According to r2SCAN, cubic perovskite BaSiO3 has a net spin moment of 0.00 μB per atom.
At the r²SCAN, for the best-conducting or the mean polarisation level, Y2CoSi2 (space group C2/m) (remark: above a zero of ε1 at 0.57 eV that is too damped to count) shows a lowest plasmon energy (best-conducting or mean polarization) of 15.86 eV.
According to phonons alone in r²SCAN, at 300 K, Mo2Si (space group P-31m) has a r2SCAN electron mean free path at 300 K, including any spin-orbit correction of 5.5 nm and a ρph(300 K) of 42.47 μΩ cm.
According to Boltzmann equation in r²SCAN, with Ge's mass set to 118.7, Cu2CdGeSeS3 (space group Cm) (temperature: 300, mass of: Ge, mass: 118.7) has a coherence fraction κC/(κP + κC) at 300 K from r2SCAN BTE calculations with one element's mass modified of 2.25 %, a four-phonon contribution to the total scattering rate of heat-carrying phonons at 300 K with one element's mass modified (BTE, r2SCAN) of 16.2 %, a phonon mean free path at 50% cumulative lattice thermal conductivity at 300 K (BTE, r2SCAN, one element's mass changed) of 148.4 nm, a r2SCAN phonon thermal conductivity in the a direction at 300 K from Boltzmann transport theory with one element's mass artificially altered of 5.55 W/(m K), a κl,b (300 K, BTE, r2SCAN, mass substitution on one element) of 5.01 W/(m K) and a c-axis lattice thermal conductivity at 300 K from the Boltzmann transport equation in r2SCAN with the atomic mass of one element altered of 4.63 W/(m K).
According to r2SCAN, the (001) facet of GaAl7N8 (space group Cm) has a surface energy γ of 2.30 J/m^2.
At the Boltzmann equation in r²SCAN level, Bi3InS6 (space group P2_1/m) (temperature: 300) shows an average κL at 300 K (BTE, r2SCAN) of 0.92 W/(m K), a κ_lat along the lowest-conductivity axis (T = 300 K, r2SCAN+rVV10) of 0.431 W/(m K), a max/min LTC anisotropy at 300 K (DFT-r2SCAN + BTE) of 3.59, a mean fractional phonon linewidth ⟨Γ/ω⟩ at T = 300 K from vdW-corrected r²SCAN of 5.9 % and a fraction of the phonon thermal conductivity carried by interband tunneling at 300 K (r2SCAN BTE) of 29.93 %.
At the HSE06 level, Mg3Nb6O11 (space group P-3m1) shows an ω of the strongest Raman mode in HSE06 of 393 cm-1, a HSE06 Raman efficiency of the most intense line above 50 cm⁻¹ of 4409.7 10⁻⁹ per cm and steradian, a total Raman scattering efficiency above 50 cm⁻¹ (HSE06, LO modes excluded) of 6909.7 10⁻⁹ per cm and steradian, an area of the dominant Raman line normalised to that of the whole spectrum, from the HSE06 hybrid functional of 64 % and a maximum phonon frequency ω_max at Γ (HSE06, no NAC) of 725 cm-1.
According to r2SCAN, Dy3MgMn4Si4 (space group P4mm) has a volume per atom of 18.6 Å³/atom.
At the r2SCAN level, T2-Nb5SiB2 shows a rigidity modulus of 157 GPa and a Young's modulus of 384 GPa.
According to r²SCAN+U, LaCu2O4 (space group C2/c) (remark: the magnetic order is undecided) has a largest local moment of 0.63 μ_B, a μ_0M_s of 0.14 T and an E(lowest non-FM order) − E(FM) of 1 meV per magnetic atom.
According to r2SCAN, Ra8Ga8O19 (space group C2/m) has a net spin moment of 0.00 μB per atom.
According to r²SCAN+rVV10, from the elastic constants, In4Te3 (space group Pnnm) has a polycrystalline P-wave velocity VP of 2.95 km s⁻¹, a polycrystalline transverse sound velocity of 1.68 km s⁻¹ and an elastic Debye temperature of 172 K.